C15H12BF4N3O [P-1, triclinic] / r²SCAN+rVV10 / average QTAIM atomic volume of C: 9.8 Å3 / average QTAIM atomic volume of H: 4.9 Å3 / average QTAIM atomic volume of B: 1.0 Å3 / average QTAIM atomic volume of O: 17.5 Å3 / average QTAIM atomic volume of N: 13.1 Å3 / average QTAIM atomic volume of F: 15.7 Å3
NaNpO6Ta [P-31c, trigonal] / r²SCAN+U / average QTAIM atomic volume of Na: 9.1 Å3 / average QTAIM atomic volume of Np: 14.4 Å3 / average QTAIM atomic volume of Ta: 9.3 Å3 / average QTAIM atomic volume of O: 16.0 Å3